DFT results

At the RS-DDH level, Cd$_2$GeS$_4$ (space group I$\bar{4}$, no. 82) shows a theoretical E$_g$ (direct) of 3.054 eV.
At the DFT-PBEsol level, Li$_{10}$N$_3$Br (space group P$\bar{6}$m2, no. 187) shows a lowest optical phonon frequency at Γ (imaginary shown as negative) of 22.46 cm-1.
According to DFT (r2SCAN), La$_2$Ag$_2$O$_5$ (space group C2/m, no. 12) (under biaxial strain of -4.5% in the (100) plane) (remark: without LO-TO splitting) has a highest-frequency Γ mode without LO–TO splitting of 650 cm-1.
At the DFT-PBEsol level, AuBiS2 (space group R-3m) shows a cell volume per atom of 28.1 Å3/atom.
According to DFT (r2SCAN), ordered In$_{0.25}$Al$_{0.75}$Sb (space group Pmm2, no. 25) (-0.8% [100] uniaxial strain) has an a of 4.397 angstrom, a lattice constant b of 8.872 angstrom, a c-axis length of 6.284 angstrom, a density of 4.625 g/cm3, an average distance from each atom to its closest neighbor of 2.689 angstrom and a minimum first-shell distance around Al of 2.666 angstrom.
As measured, GaP (cubic, F-43m) at ambient pressure has an electronic permittivity of 9.11. As measured, GaP (zincblende, F-43m) at ambient pressure has a refractive index of 3.45 (298 K). According to DFT-PBEsol, 2H-gallium monophosphide (at 1.5 gigapascals) has a lowest optical phonon frequency at Γ (imaginary shown as negative) of 71.74 cm-1, a mean electronic dielectric constant ε$_∞$ of 10.28 and a zero-frequency electronic refractive index (directional average) of 3.205.
At the DFT (LDA) level, RuNi$_3$Si$_2$ (space group P4mm, no. 99) shows a formation enthalpy of -0.54 eV/atom.
According to DFT-PBEsol, Ta$_5$Au (space group C2/m, no. 12) (remark: without LO-TO splitting) has a highest-frequency Γ mode without LO–TO splitting of 181 cm-1.
At the DFT-PBEsol level, In$_3$GaNAs$_3$ (space group P3m1, no. 156) shows a formation enthalpy of -0.02 eV/atom.
According to DFT (r2SCAN), WGa$_3$ (space group Pmm2, no. 25) has a DOS near E$_F$ (about ±0.2 eV) of 0.334 states/eV per atom, an average electron speed at the Fermi level of 5.655 10⁵ m/s, a direction-averaged Drude plasma frequency of 4.828 eV and a directionally averaged resistivity–mean free path product of 14.68 10⁻¹⁶ Ω m².
At the DFT (LDA) level, Au2Al (space group I4/mcm) shows a cell volume per atom of 17.3 Å3/atom.
At the PET-MAD-S 1.6+D3(BJ) (machine-learned potential) level, ordered Li$_{0.2}$K$_{0.4}$Rb$_{0.4}$F (space group C2/m, no. 12) shows a cell volume per atom of 17.8 Å3/atom.
At the DFT-PBEsol level, Mg$_4$LaY (space group F$\bar{4}$3m, no. 216) (under biaxial strain of -3% in the (110) plane) shows a DOS near E$_F$ (about ±0.2 eV) of 1.016 states/eV per atom, a strain energy per atom of 11.86 meV per atom and a mean in-plane stress σ$_∥$ (positive = tensile) of -2.515 GPa.
At the SCAN+rVV10 level, HgGeF6 (space group R-3) shows a cell volume per atom of 12.8 Å3/atom.
According to DFT-PBEsol, ordered K$_{0.5}$Na$_{0.5}$MgBi (space group P4mm, no. 99) has a c$_{33}$ of 30.63 GPa, a c$_{44}$ of 8.54 GPa, an isotropic Poisson ratio (VRH) of 0.270, a longitudinal acoustic velocity (polycrystalline average) of 2.861 km s⁻¹, a polycrystalline transverse sound velocity of 1.606 km s⁻¹ and a Debye temperature Θ$_D$ from the average sound velocity of 169.4 K.
At the rev-vdW-DF2 level, Sb2AsP9 (space group P1) shows a cell volume per atom of 20.2 Å3/atom.
When unstrained LaAlO3 (perovskite, R-3c) is measured, the band gap is 5.6 eV. At the hybrid DFT (HSE06) level, rhombohedral LaAlO3 (space group R-3c) (-1% uniaxial strain along [11-20]) shows a theoretical band gap E$_g$ of 4.81 eV.
At the BLYP level, Cd$_2$HgMnS$_4$ (space group R3m, no. 160) (remark: not the ground state) shows a maximum site-projected spin moment of 4.534 Bohr magnetons.
According to DFT (r2SCAN), tetragonal scheelite bismuth vanadium tetraoxide (space group I4$_1$/a, no. 88) (under biaxial strain of +1% in the (001) plane) has a theoretical band gap E$_g$ of 2.43 eV.
According to DFT (LDA), InSnSb (space group F-43m) (remark: without LO-TO splitting) has a highest-frequency Γ mode without LO–TO splitting of 92 cm-1.
At the PET-OMat-S (machine-learned potential) level, BaP$_3$ (space group C2/m, no. 12) (under biaxial strain of +1% in the (100) plane) shows a strain energy per atom of 1.093 meV per atom and a mean in-plane stress σ$_∥$ (positive = tensile) of 0.697 GPa.
At the vdW-DF-C09 level, Ni$_6$SiSb (space group P4/mmm, no. 123) (remark: doubtful: it includes the strain energy of another functional's geometry) shows a formation enthalpy of -0.27 eV/atom.
According to DFT (r2SCAN), tetragonal YMn2Sn2 (space group I4/mmm) (keeping the YMn2Ge2 lattice) has an average distance from each atom to its closest neighbor of 2.640 angstrom and an average distance from the Sn site to its 5 nearest neighbors of 2.522 angstrom.
According to hybrid DFT (HSE06), Mo$_3$In (space group P4/mmm, no. 123) has a c$_{13}$ of 132.7 GPa, a c$_{33}$ of 229.2 GPa, a c$_{44}$ of 114.7 GPa, an isotropic Poisson ratio (VRH) of 0.284, a longitudinal acoustic velocity (polycrystalline average) of 5.458 km s⁻¹ and a polycrystalline transverse sound velocity of 2.998 km s⁻¹.